With DFT-r2SCAN, we obtain for Al5PAs3Sb in Imm2 (remark: doubtful) an electron effective mass of 0.37 m0.